Calculated properties

A surface O atom (bonded to Si, and to Sn of the adsorbate; level with the adsorbate-free surface's top heavy atom) beside reacted Sn(iPr)(NMe2)3 (turned into C9H27N3Sn (with H2 from the slab, on O)) on α-cristobalite SiO2(101) surface with 4.9 single silanol groups per nm² (adsorption density 0.61 nm⁻²) was studied in r²SCAN+rVV10 (remark: other products may be lower), where its O–Si bond length equals 1.59 Å and its substrate–adsorbate bond distance d(O–Sn) equals 2.05 Å.